Computed values

At the r2SCAN+rVV10 level, antipolar Pbca-HfO₂ with 6.25% of the host cations replaced by gadolinium and 1.56% of the oxygen sites left vacant to compensate (in-plane lattice fixed to the polar phase's (001) plane at +2% biaxial strain, most stable orientation of this phase, one Hf₃₀Gd₂O₆₃ special quasirandom structure) shows an average Bader charge of Gd of 2.21 e, an average Bader charge of Hf of 2.73 e and an average Bader charge of O of -1.37 e.